crystal & symmetry & case & method & remark & result \\
\hline
C32H30O8S2 & P-1 & at 1.5 GPa & HSE06+D3(BJ) & - & computed minimum vertical band gap 1.191 eV; reciprocal of the direction-averaged inverse hole effective mass 6.044 m_0 \\
In4GaP4As & R3m & - & DFT-HSE06 & - & computed minimum vertical band gap 0.904 eV \\
C$_9$H$_5$N & P$\bar{1}$, triclinic & at p = 0.5 GPa & HSE06+D3(BJ) & doubtful: the cell isn't fully relaxed & computed minimum vertical band gap 3.976 eV; reciprocal of the direction-averaged inverse hole effective mass 3.183 m_0 \\
RbLiH2Br2Cl2 & C2 & +2.4% uniaxial strain along [010], other dimensions held & DFT (LDA) & - & computed minimum vertical band gap 4.348 eV \\